Formula; Space group; System; Functional; Result
Sc2CuAgO4; C2/m; at 4.5 GPa; PBEsol; average volume per atom 13 A^3/atom
Sc2WMo; P4mm; -; MACE-MPA-0 (machine-learned potential); incompressibility 92 GPa